Computed values

formula  system  method  remark  overall barrier (without zero-point energy) [eV]
near-surface F diffusion into the Si-terminated PtSi(011) slab  b<a<c axes, the most weakly bound of 4 adsorbed F atoms per cell (5.1 atoms/nm²), the others staying on the surface, from the minimum-energy site at the surface to the minimum-energy site in the 0–2.37 Å depth range  BEEF-vdW on rescaled rev-vdW-DF2 geometries  not checked against measurements; the saddle leads to a state with a displaced host atom  4.47